{"compound": "a free-standing (001) film of 6 cation layers cut from tetragonal (P42/nmc) ZrO2", "system": "indexed on a 3.6 × 3.6 × 5.2 Å cell, in-plane lattice relaxed, with areas as cut, bare", "method": "r2SCAN+rVV10", "remark": "this method missed its lab check; the film left that phase as it relaxed, and what it became depends on the search", "(d_1,2 − d_bulk)/d_bulk for cation planes numbered from the surface (mean over both sides of the slab) [%]": -4.9, "(d_2,3 − d_bulk)/d_bulk for cation planes numbered from the surface (mean over both sides of the slab) [%]": 5.8, "(d_3,4 − d_bulk)/d_bulk for cation planes numbered from the surface (mean over both sides of the slab) [%]": -5.3}
{"compound": "a free-standing (112) film of 8 cation layers cut from tetragonal (P42/nmc) HfO2", "system": "indexed on a 3.6 × 3.6 × 5.2 Å cell, 2×1 cell, bare", "method": "r2SCAN+rVV10", "remark": "this method missed its lab check; it may have no barrier to the lower form; only metastable", "(d_1,2 − d_bulk)/d_bulk for cation planes numbered from the surface (mean over both sides of the slab) [%]": -15.8, "(d_2,3 − d_bulk)/d_bulk for cation planes numbered from the surface (mean over both sides of the slab) [%]": 8.4, "(d_3,4 − d_bulk)/d_bulk for cation planes numbered from the surface (mean over both sides of the slab) [%]": -1.2, "(d_4,5 − d_bulk)/d_bulk for cation planes numbered from the surface (mean over both sides of the slab) [%]": -0.5}
{"compound": "vacuum-separated Hf₀.₅Zr₀.₅O₂ (101) slab containing 3 cation layers and constructed from the monoclinic structure (space group P21/c)", "system": "interleaved Hf and Zr atomic planes, adsorbate-free", "method": "r2SCAN+rVV10", "remark": "this method missed its lab check; the film left that phase as it relaxed, and what it became depends on the search", "relaxation of the metal-layer spacing d_1,2 compared with the bulk crystal (first layer on the side with the higher vacuum energy level) [%]": -29.9, "relaxation of the metal-layer spacing d_2,3 compared with the bulk crystal (first layer on the side with the higher vacuum energy level) [%]": -28.6}